Calculated properties

Calculations on layered LiCoO2 [R-3m] (at 600 K) with r²SCAN+U yield a median speed (heat carriers along the worst direction) of 3.2 km/s and a median lifetime (heat carriers along the worst direction) of 4.4 ps.